Computed values

Task: estimate the BEEF-vdW on rev-vdW-DF2 geometries result for an ordered monolayer of the amine C8H19N (R-NH2 → RNH2*, R = octyl) on bare hexagonal La2O3(0001) (surface density 2.99 molecules per nm², 2 in each cell) (remark: not checked against measurements).
Answer: grafting energy per molecule from the vapour onto the ungrafted surface (favourable when negative) -1.01 eV

Q: What does optB88-vdW on rev-vdW-DF2 geometries give for an ordered monolayer of the phosphonic acid C7H9O3P (R-PO(OH)2 → RPO3H* + ½ H2, R = benzyl) on clean Ag(111) (surface density 3.47 molecules per nm², 1 in each cell) (remark: not checked against measurements)?
A: The grafting energy per molecule from the vapour onto the ungrafted surface (favourable when negative) is -1.78 eV.

Q: What does optB88-vdW on rev-vdW-DF2 geometries give for an ordered monolayer of the thiol C11H24OS (R-SH → RS* + ½ H2, R = 11-hydroxyundecyl) on clean Ta(110) (surface density 5.21 molecules per nm², 2 in each cell) (remark: not checked against measurements)?
A: The grafting energy per molecule from the vapour onto the ungrafted surface (favourable when negative) is -3.91 eV.

Task: estimate the optB88-vdW on rev-vdW-DF2 geometries result for an ordered monolayer of the carboxylic acid C12H25NO2 (R-COOH → RCOO* + H*, R = 11-aminoundecyl, H* on a surface anion) on bare (10-10)-oriented AlN surface (surface density 2.59 molecules per nm², 2 in each cell) (remark: not checked against measurements).
Answer: grafting energy per molecule from the vapour onto the ungrafted surface (favourable when negative) -5.88 eV

Q: What does BEEF-vdW on rev-vdW-DF2 geometries give for an ordered monolayer of the sulfonic acid C4H10O3S (R-SO3H → RSO3* + H*, R = butyl, H* on a surface anion) on clean rutile TiO2 (110) surface (surface density 5.23 molecules per nm², 2 in each cell) (remark: not checked against measurements; sensitive to the slab's thickness; not every molecule is bonded to the surface; protons moved, so the layer isn't quite the equation's product)?
A: The grafting energy per molecule from the vapour onto the ungrafted surface (favourable when negative) is -1.21 eV.

Q: What does rev-vdW-DF2 give for an ordered monolayer of the phosphonic acid C6H7O3P (R-PO(OH)2 → RPO3* + H2, R = phenyl) on clean Al(111) (surface density 3.63 molecules per nm², 1 in each cell) (remark: not checked against measurements; a thicker slab binds a little more weakly)?
A: The grafting energy per molecule from the vapour onto the ungrafted surface (favourable when negative) is -3.52 eV and the monolayer formation energy per unit area from the uncoated surface and the gas (negative if favourable) is -12.8 eV/nm².

Q: What does rev-vdW-DF2 give for an ordered monolayer of the sulfonic acid C10H5F17O3S (R-SO3H → RSO3* + H*, R = 1H,1H,2H,2H-perfluorodecyl, H* on a surface anion) on bare (100)-oriented MgO surface (surface density 3.79 molecules per nm², 2 in each cell) (remark: not checked against measurements)?
A: The grafting energy per molecule from the vapour onto the ungrafted surface (favourable when negative) is -2.77 eV and the monolayer formation energy per unit area from the uncoated surface and the gas (negative if favourable) is -10.5 eV/nm².

Q: What does r2SCAN+rVV10 on rev-vdW-DF2 geometries give for an ordered monolayer of the phosphonic acid C12H27O3P (R-PO(OH)2 → RPO3H* + ½ H2, R = dodecyl) on bare θ-TaN(0001), ending in Ta (3.36 molecules per nm², 1 per cell) (remark: not checked against measurements; the uncoated surface has a lower, rebuilt form; a packing that reacted further is lower, so the layer may not last)?
A: The grafting energy per molecule from the vapour onto the ungrafted surface (favourable when negative) is -3.98 eV.